Computed values

Q: What does LAK on r2SCAN geometries give for an O vacancy holding one H (charge 0; as H on metal; the missing O was bonded to 3 Ga; nearest metals Ga at 1.6 Å, Ga at 1.9 Å, Ga at 2.3 Å, Ga at 3.4 Å and Ga at 3.6 Å) in a-InGaO (In:Ga = 1:5) (remark: not checked against measurements; a learned potential made the glass; this form is never the stable one in HSE06)?
A: The root-mean-square width of the entire electron spin resonance spectrum arising from indium, gallium and hydrogen hyperfine interactions is 131.9 mT, the standard deviation of the complete electron paramagnetic resonance line shape from hyperfine coupling to all indium, gallium and hydrogen nuclei but the single largest contributor is 7.1 mT and the PR_spin (fraction of cell, ≈180 atoms) is 0.023.

Q: What does ωB97M-V//ωB97X-D3(BJ) give for the gas-phase dissociation Co(CO)(NO)(SMe2)⁺ → Co(CO)(NO) + Me2S⁺ (remark: not checked against measurements; spin-contaminated)?
A: The energy of dissociation at 0 K is 3.25 eV.

Q: What does DFT (LDA) give for yttrium-doped wurtzite Al0.75Sc0.25N (8.33% of cation sites) ((0001) film with εxx = εyy = 0% in the film plane, one Al32Sc12Y4N48 SQS supercell, all dipoles reversed together via the layered hexagonal structure) (remark: the same calculation in r2SCAN+rVV10 missed its lab check; real films switch at far lower fields)?
A: The intrinsic coercive field from the maximum slope of the switching path, forward is 22.7 MV/cm and the intrinsic Ec from the steepest slope of the path (backward) is 21.3 MV/cm.

Q: What does r2SCAN ΔSCF on r2SCAN+rVV10 geometries give for a C atom (in C9H17HfN2O3; bonded to H, 2 C and Hf) of the adsorbed product of the step O-Hf(C5H5)(NMe2)2* + O3 → O-Hf(NMe2)2(C5H5O3)* (earlier: HfCp(NMe2)3 binds at O-H and loses NMe2 as HNMe2) on hydroxylated α-cristobalite SiO2(101) (single silanols, 4.9 OH/nm²) (0.61 nm⁻² coverage) (remark: not checked against measurements; the product may have lower forms)?
A: The ΔEB(C 1s) vs. C bonded to H, 2 C and Hf in HfCp(NMe2)3(g) is -0.90 eV, the initial-state part of the C 1s shift (relative to C bonded to H, 2 C and Hf in gaseous HfCp(NMe2)3) is -0.30 eV and the final-state (screening) part of the C 1s shift (relative to C bonded to H, 2 C and Hf in gaseous HfCp(NMe2)3) is -0.60 eV.

Task: estimate the r2SCAN+rVV10 result for H2O/(2×2)-O/Ru(0001) with a quarter monolayer of hcp-site O (molecularly adsorbed at 0.99 per nm²) (remark: not checked against measurements).
Answer: energy of adsorption, negative when adsorption is favorable -1.01 eV

Task: estimate the HSE06 on r2SCAN geometries result for a Zn atom (neighbours O at 1.93, 1.94 and 1.99 Å; H at 1.72 Å; nearest metal Zn at 2.88 Å; 1.72 Å from the defect) at an O vacancy holding two H (charge 0; as two H on metals; the missing O was bonded to 2 In and 2 Zn; nearest metals Zn at 2.1 Å, In at 2.2 Å, Zn at 2.6 Å, In at 3.2 Å and Ga at 3.4 Å) in amorphous InGaZnO4 with a low mass density of 5.24 g cm⁻³ (remark: such values missed their lab check; a learned potential made the glass; includes a lasting rearrangement of the glass).
Answer: ⁶⁷Zn NQCC (C_Q) 16.5 MHz and quadrupolar asymmetry parameter ηQ 0.85

Task: estimate the HSE06 (partly with r2SCAN force constants) + T-matrix and Boltzmann transport result for interstitial Mg in 4H-SiC [P63mc] (4H polytype, charge +2, no free-carrier scattering, 1e20 defects/cm³, 300 K, relaxation-time approximation) (remark: the same calculation in r2SCAN missed its lab check on dopants that give free carriers; the defect's scattering is probably a little low; from a small supercell, whose images affect the defect strongly).
Answer: 50% accumulation frequency of the lattice thermal conductivity 3.8 THz and phonon mean free path Λ corresponding to a normalized cumulative thermal conductivity of 50% 1100 nm

Q: What does ωB97M-V//PBE0-D3(BJ) give for the gas-phase reaction RhCp(chd) + H2 → RhH(chd) + CpH (chd: 1,3-cyclohexadiene) (remark: not checked against measurements; the saddle lies below the separated products; oxidative addition wasn't searched)?
A: The enthalpy of activation at 298 K (one step, relative to separated reactants) is 176.8 kJ mol⁻¹, the single-step activation free energy from separated reactants at 298 K and 1 bar is 210 kJ mol⁻¹, the single-step activation free energy from separated reactants at 500 K and 1 bar is 234 kJ mol⁻¹ and the single-step activation free energy from separated reactants at 700 K and 1 bar is 258 kJ mol⁻¹.

Q: What does RPBE on rescaled r2SCAN geometries give for an unsupported (111) film with a thickness of 1.78 nm, made of iridium (Ir) [Fm-3m] (8 atomic layers thick, top surface covered by an ordered fluorine overlayer at 7.8 atoms nm⁻²) (remark: this method missed its lab check on elements' work functions)?
A: The average work function of the top and bottom surfaces is 6.27 eV.

Task: estimate the PBEsol (partly with r2SCAN force constants) + T-matrix and Boltzmann transport result for an Au-for-Mg substitution (Au_Mg) in magnesium monoxide (MgO) [Fm-3m] (q = +1, S = 2/2, without phonon–carrier scattering, n_def = 1×10²⁰ cm⁻³) (remark: the same calculation in r2SCAN missed its lab check on dopants that give free carriers; leaves out scattering by the defect's spin or reorientation).
Answer: average mass-only phonon-defect scattering rate at 2 THz 14 ns⁻¹, average mass-only phonon-defect scattering rate at 3 THz 620 ns⁻¹, average mass-only phonon-defect scattering rate at 4 THz 150 ns⁻¹, average mass-only phonon-defect scattering rate at 6 THz 44 ns⁻¹, average mass-only phonon-defect scattering rate at 8 THz 25 ns⁻¹ and average mass-only phonon-defect scattering rate at 12 THz 20 ns⁻¹

Q: What does transition-state theory on RPBE//r2SCAN+rVV10 give for the etch step (*N)3Si(NH2) + HF(g) → (*N)2SiF(NH2) + *NH (HF breaking the Si-N back bond) on amorphous Si3N4 surface terminated with 4.3 NH2 and 4.3 NH per nm² (Si site with initial Si-N bond lengths of 1.73, 1.73, 1.79 and 1.79 Å, cleavage of the 1.79 Å bond, 1.16 nm² surface cell) (remark: r2SCAN+rVV10 missed its lab check on barriers; its edge-sharing tetrahedra may be unusually reactive; one patch of a glass that a learned potential made; one site of one small amorphous model; the surface is metastable, as it has a lower form)?
A: The log10 of the forward rate per vacant site (s⁻¹) from the gas at a reactant partial pressure of 1 Torr and 250 °C is -2.6, the log10 of the forward rate per vacant site (s⁻¹) from the gas at a reactant partial pressure of 1 Torr and 600 °C is -0.8, the log₁₀ of the surface reaction rate constant k (s⁻¹) from the adsorbed state at 25 °C is -3.7, the log₁₀ of the surface reaction rate constant k (s⁻¹) from the adsorbed state at 250 °C is 2.8 and the log₁₀ of the surface reaction rate constant k (s⁻¹) from the adsorbed state at 600 °C is 6.2.

Q: What does DFT-HSE06 give for Si on Ga's site next to a vacancy of N in wurtzite GaN [P63mc] (net spin 0 μB at charge +2 and 1 μB at charge +1) (remark: the pair isn't bound at some charges)?
A: The generalized coordinate change ΔQ, charge states +2/+1 is 2.52 amu^½ Å and the peak atomic displacement for the +2/+1 charge-state pair is 0.14 Å.

Q: What does r2SCAN + T-matrix and Boltzmann transport give for a C-for-O substitution (C_O) in corundum (aluminum(III) oxide) (defect charge -1, spin moment 1 μB, 1×10²⁰ defects per cm³, phonon-electron scattering not included) (remark: this method missed its lab check on dopants that give free carriers; the defect's scattering is probably a little low; leaves out scattering by the defect's spin or reorientation)?
A: The avg. phonon-defect relaxation rate 1/τ_def (f = 2 THz) is 0.11 ns⁻¹, the avg. phonon-defect relaxation rate 1/τ_def (f = 3 THz) is 0.56 ns⁻¹, the avg. phonon-defect relaxation rate 1/τ_def (f = 4 THz) is 1.9 ns⁻¹, the avg. phonon-defect relaxation rate 1/τ_def (f = 6 THz) is 21 ns⁻¹, the avg. phonon-defect relaxation rate 1/τ_def (f = 8 THz) is 70 ns⁻¹ and the avg. phonon-defect relaxation rate 1/τ_def (f = 12 THz) is 95 ns⁻¹.

Q: What does transition-state theory with Eckart tunneling on ωB97M-V//ωB97X-D3(BJ) give for the gas-phase reaction HfCp2Cl2 + Si(OH)(CH3)(OSiH3)2 → Hf(OSi(CH3)(OSiH3)2)CpCl2 + CpH (second reactant: a molecular model of a silanol beside a methyl; surface modeled: a low-k organosilicate) (remark: not checked against measurements)?
A: The base-10 logarithm of the limiting high-pressure rate constant k∞ in cm³ molecule⁻¹ s⁻¹ at 100 °C is -23.7, the base-10 logarithm of the limiting high-pressure rate constant k∞ in cm³ molecule⁻¹ s⁻¹ at 200 °C is -22.5, the base-10 logarithm of the limiting high-pressure rate constant k∞ in cm³ molecule⁻¹ s⁻¹ at 300 °C is -21.6 and the base-10 logarithm of the limiting high-pressure rate constant k∞ in cm³ molecule⁻¹ s⁻¹ at 400 °C is -21.0.

Q: What does PBEsol ΔSCF on r2SCAN+rVV10 geometries give for a C atom (in C9H24HfN3; bonded to 3 H and N; C-N 1.45 Å) of the adsorbed product of the step O-H* + Hf(NEtMe)4 → O-Hf(NEtMe)3* + HNEtMe on hydroxylated bixbyite In2O3(111) surface with 3.4 bridging OH groups per nm² (0.56 nm⁻² coverage) (remark: not checked against measurements; the product may have lower forms)?
A: The C 1s BE shift with respect to C attached to 3 H and one N in gas-phase tetrakis(ethylmethylamino)hafnium is -1.10 eV.

Q: What does RPBE on PBEsol geometries give for the edge dislocation with b ∥ ⟨100⟩ in columbium (Nb) [Im-3m] (b = ⟨100⟩, line direction ⟨011⟩, slip plane (011), periodic dislocation dipole, core separation 21 Å) (remark: not checked against measurements)?
A: The E/L (core + elastic) is 1.143 eV/Å.

Task: estimate the B2GP-PLYP-D3(BJ)//ωB97X-D3(BJ) result for electron-attachment-induced NSi2H6 loss from gas-phase GaCl2(NSi2H6) giving GaCl2⁻ (remark: not checked against measurements).
Answer: thermodynamic threshold (T = 0 K) 1.04 eV

Task: estimate the r2SCAN+rVV10 result for the reaction Ta-N + H2O → Ta-OH + H-N of one molecule with one Ta-N bond in amorphous-phase Ta3N5 (at one 1.93 Å bond picked for a low transition state and for a low product, with the attacked Ta bonded to 6 N, and the leaving N to 2 Ta at an angle of 145° to the bond, before the molecule comes) (remark: a learned potential made the glass).
Answer: partial charge of the attacked tantalum from Bader analysis 2.58 e and q_Bader(leaving N) -1.31 e

Q: What does RPBE ΔSCF on r2SCAN+rVV10 geometries give for an N atom (bonded to 2 H, and to 2 Cu of the surface) of intact adsorbed NH2 on adsorbate-free Cu(111) (1.14 nm⁻² coverage)?
A: The EB(N 1s) (EF = 0, calibrated to one experimental line) is 397.58 eV.

Task: estimate the DD-PBE0 on HSE06 geometries result for a vacancy of P in zinc-blende GaP [F-43m] (charge 0, spin 1/2, about Cs symmetry, nucleus: Ga with 3 P at 2.39 to 2.49 Å, 3.59 Å from the atom with the most spin) (remark: this charge is never the stable one; rough, as it's sensitive to the k-mesh; the isotropic part lacks core polarization).
Answer: ⁶⁹Ga isotropic hyperfine coupling 281 MHz and anisotropic part (A∥ − a_iso)/2 of the ⁶⁹Ga hyperfine interaction 13.2 MHz

Task: estimate the rev-vdW-DF2 result for the reaction TiF4* + SiI3* → TiF3* + SiFI3* on Si-terminated C49-TiSi2(021) (axes a < c < b) (remark: further bonds break past the saddle).
Answer: breaking Ti-F bond distance at the TS 1.87 Å, F-Si bond length in the transition state (forming bond) 2.20 Å, transition-state imaginary-mode wavenumber with immobile slab atoms, sign dropped 125 cm^-1, net Bader charge of the adsorbate at the transition state -0.51 e and E_ZPE(TS) − E_ZPE(IS) -0.01 eV

Q: What does ωB97M-V//ωB97X-D3(BJ) give for the gas-phase dissociation InCl(NEtMe)⁻ → InCl + NEtMe⁻ (remark: not checked against measurements)?
A: The energy of dissociation at 0 K is 2.44 eV.

Task: estimate the DFT-HSE06 result for substitutional Ni (Ni_Si) in diamond cubic elemental silicon [Fd-3m] (charge -1, spin 1/2, about Cs symmetry, nucleus: Si with 1 Ni at 2.24 Å and 3 Si at 2.30 to 2.38 Å, 2.24 Å from the atom with the most spin) (remark: not the lowest state that a search found; the ground state is unsure; the isotropic part lacks core polarization).
Answer: isotropic hyperfine constant a(²⁹Si) 14.3 MHz and ²⁹Si dipolar hyperfine coupling T (A∥ = a_iso + 2T) 1.14 MHz

Task: estimate the LAK on r2SCAN geometries result for a Zn atom (bonded to 4 O at 1.96 to 2.10 Å) (the lower in coupling of 2 such) in a-InZnO (In:Zn = 1:3) (quenched sample no. 4, free of defects) (remark: such values missed their lab check; a learned potential made the glass).
Answer: ⁶⁷Zn NQCC (C_Q) 16.5 MHz